Computed values

[DFT-PBEsol] AgBr3ClRb2 (space group Amm2, No. 38), neutral Rb monovacancy, 28-atom supercell: D(E) averaged from about 0.4 eV below to about 0.4 eV above EF = 0.336 states/eV per atom
[DFT (r2SCAN)] Al8Co7Ti (space group Fd-3m, No. 227), dopants far apart (remark: doubtful): D(E) averaged from about 0.4 eV below to about 0.4 eV above EF = 0.449 states/eV per atom, spin polarisation near the Fermi level = 43.88 %, total spin magnetic moment of the cell = 6.214 Bohr magnetons, highest spin moment of any atom = 0.881 Bohr magnetons
[rev-vdW-DF2] Ta6TiW5 (space group Immm, No. 71), neutral Ti-on-W antisite defect (site 1 of 3), 24-atom supercell: D(E) averaged from about 0.4 eV below to about 0.4 eV above EF = 0.987 states/eV per atom
[DFT (r2SCAN)] AlAu2Mn (space group P6_3/mmc, No. 194), neutral Au-on-Al antisite defect, 32-atom supercell: D(E) averaged from about 0.4 eV below to about 0.4 eV above EF = 0.270 states/eV per atom, spin polarisation near the Fermi level = -1.03 %, highest spin moment of any atom = 4.421 Bohr magnetons